(010) Ir$_{5}$RhAl$_{6}$ surface (Cmmm), 12.7 Å film by DFT-HSE06 → calculated band gap E$_{g}$ 0.00 eV
(10$\bar{1}$0) Mo$_{2}$PtC surface (P$\bar{3}$m1), 7.5 Å film by DFT-HSE06 → calculated band gap E$_{g}$ 0.00 eV
(100) ScAgTe$_{2}$ surface (P$\bar{4}$2$_{1}$m), 13.4 Å film by DFT-HSE06 → calculated band gap E$_{g}$ 1.16 eV
(100) MgHg$_{2}$S$_{3}$ surface (Cmc2$_{1}$), 6.1 Å film by HSE12 → calculated band gap E$_{g}$ 3.35 eV
(100) TiAg$_{4}$ surface (I4/m), 12.8 Å film by HSEsol → calculated band gap E$_{g}$ 0.00 eV
(100) CdSn$_{4}$Se$_{5}$ surface (I4/m), 9.3 Å film by DFT-HSE06 → calculated band gap E$_{g}$ 1.02 eV
V3P (I-4), (110) surface, 13.1 Å film by HSE12s → calculated band gap E$_{g}$ 0.00 eV
Pd$_{4}$Ni$_{2}$Si$_{7}$Ge (Cm) by DFT-r2SCAN → calculated band gap E$_{g}$ 0.00 eV
(10$\bar{1}$0) Ti$_{2}$NiAl$_{3}$ surface (P6$_{3}$/mmc), 4.4 Å film by HSE12s → calculated band gap E$_{g}$ 0.00 eV
(001) calcium hexafluorotitanate surface (Fm$\bar{3}$m), 12.3 Å film by DFT-PBEsol → calculated band gap E$_{g}$ 4.61 eV
Hf$_{2}$NbZr$_{3}$GeSi$_{2}$ (Amm2) by MN15-L → calculated band gap E$_{g}$ 0.00 eV
Sc2Te3 (Fddd), (100) surface, 6.1 Å film by DFT-r2SCAN → calculated band gap E$_{g}$ 0.52 eV